{"compound": "TiN", "space_group": "Fm-3m", "system": "interstitial B, another low site, B next to 4 N, 1.84 Å from the nearest ideal N site", "method": "r²SCAN", "smallest ħω of the three localized B modes in a rigid host lattice [meV]": 81, "energy quantum of the second-highest of the three localised boron vibrations with the host held fixed [meV]": 81, "vibrational quantum hν of B in a rigid host (stiffest of three modes) [meV]": 81}
{"compound": "Al₃Sc (scandium trialuminide)", "space_group": "Pm-3m", "system": "Bᵢ center, most stable position, B coordination: 4 Al + 2 Sc", "method": "r²SCAN", "smallest ħω of the three localized B modes in a rigid host lattice [meV]": 77, "energy quantum of the second-highest of the three localised boron vibrations with the host held fixed [meV]": 81, "vibrational quantum hν of B in a rigid host (stiffest of three modes) [meV]": 81}
{"compound": "CuAl₂ (copper dialuminide)", "space_group": "I4/mcm", "system": "boron trapped by the aluminum vacancy, boron with 4 Al and 4 Cu in its coordination shell", "method": "r²SCAN", "smallest ħω of the three localized B modes in a rigid host lattice [meV]": 40, "energy quantum of the second-highest of the three localised boron vibrations with the host held fixed [meV]": 52, "vibrational quantum hν of B in a rigid host (stiffest of three modes) [meV]": 52}